Simulation summary

compound  space group  method  highest long-lived on-site d-electron moment in the paramagnetic (PM) phase [Bohr magnetons]  instantaneous d-shell moment (maximum over sites) [Bohr magnetons]  m*/m_band
TiW₂SiC₄  P3m1, trigonal  PBEsol+DMFT  0.065  1.478  1.017